Crystal & System & Functional & Result \\
\hline
gaseous PdMe2 & name: dimethylpalladium & ωB97X-D3(BJ) & Pd partial atomic charge (Hirshfeld) 0.41 e; net charge on each methyl ligand from Hirshfeld population analysis -0.21 e \\
gaseous PdCp(NH2) & name: amido(cyclopentadienyl)palladium & ωB97X-D3(BJ) & Pd partial atomic charge (Hirshfeld) 0.54 e; Hirshfeld (stockholder) charge of coordinated cyclopentadienyl -0.26 e; Hirshfeld partial charge on the amido ligand -0.28 e \\
gaseous PdCl2⁻ & doublet, anion of: palladium dichloride & ωB97X-D3(BJ) & Pd partial atomic charge (Hirshfeld) 0.33 e; q_Hirshfeld per Cl atom -0.66 e; Pd Hirshfeld spin population 0.92; Hirshfeld N_α − N_β for each Cl atom 0.04 \\
gaseous PdCl & name: palladium monochloride & ωB97X-D3(BJ) & Pd partial atomic charge (Hirshfeld) 0.47 e; Cl partial atomic charge (Hirshfeld) -0.47 e; Pd Hirshfeld spin population 0.86; Cl Hirshfeld spin population 0.14 \\